Calculated properties

[r²SCAN] TaPt2B (space group Pnma, No. 62): E_form = -0.54 eV atom⁻¹
[r2SCAN+rVV10] PtHf2S5 (space group P-1, No. 2): E_form = -1.35 eV atom⁻¹